First-principles data

| Crystal | Symmetry | System | Functional | Remark | Formation energy [eV] |
|---|---|---|---|---|---|
| rhombohedral BaHfSbBi | R3m | V_Sb^{0} defect, 28-atom cell, chemical potentials of the pure elements | DFT-PBEsol | doubtful: it includes the strain energy of another functional's geometry | 3.20 |
| tetragonal ditantalum silicide | I4/mcm | V_Ta^{0} defect, Ta-rich limit, 24-atom supercell | DFT-PBE | - | 2.98 |
| SnGeTe2 | Pm | neutral Te interstitial, 24-atom cell, from the pure elements | DFT-PBE | doubtful: it includes the strain energy of another functional's geometry | 3.53 |
| monoclinic PtPdTe2S2 | Pm | V_S^{0} defect (next to 2 Pd and 1 Pt), 24-atom cell, chemical potentials of the pure elements | PW91 | doubtful: it includes the strain energy of another functional's geometry | 1.27 |
| rhombohedral GaAl3O6 | R3 | V_Ga^{0} defect, 40-atom cell, chemical potentials of the pure elements | DFT-PBEsol | - | 9.07 |
| HfTiMo2Si4 | Pm | neutral N interstitial, 32-atom cell, from the pure elements | vdW-DF-cx | doubtful: it includes the strain energy of another functional's geometry | -0.05 |
| trigonal CuZnO2 | P3m1 | V_Cu^{0} defect, 36-atom cell, chemical potentials of the pure elements | MACE-MPA-0 (machine-learned potential) | - | 1.55 |
| MgZnO2 | P3m1 | neutral Zn-on-Mg antisite (site 2 of 2), 32-atom cell, from the pure elements | DFT-PBEsol | - | 2.40 |
| orthorhombic BaSi6N8O | Imm2 | V_Si^{0} defect (next to 4 N), 32-atom cell, chemical potentials of the pure elements | DFT-r2SCAN | - | 11.65 |
| Sc2InGaO6 | P-3m1 | neutral Ga interstitial, 30-atom cell, from the pure elements | DFT-PBE | doubtful | 1.29 |
| hexagonal InAl3C3 | P-6m2 | Al_i^{0} defect, 28-atom cell, chemical potentials of the pure elements | WC | doubtful: it includes the strain energy of another functional's geometry | -0.99 |
| orthorhombic SnGe2SiO8 | Cmmm | V_O^{0} defect (next to 1 Ge, 1 Si and 1 Sn), 24-atom cell, chemical potentials of the pure elements | DFT-PBEsol | - | 4.48 |
| monoclinic carbon | C2/m | V_C^{0} defect (site 1 of 2), 36-atom cell, chemical potentials of the pure elements | rev-vdW-DF2 | - | 7.79 |
| MgHgZn3S5 | Cm | neutral Hg-on-Zn antisite (site 1 of 3), 30-atom cell, from the pure elements | DFT-PBEsol | - | 1.26 |
| tetragonal Si4Ge3C | P-42m | Ge_Si^{0} defect, -3% biaxial (001) strain, 32-atom supercell, elemental reference states | DFT-r2SCAN | - | 0.29 |
| gallium telluride | - | V_Ga^{0} defect in a sheet, Te-rich limit, 36-atom supercell | PET-MAD-S 1.6 (machine-learned potential) | - | 1.08 |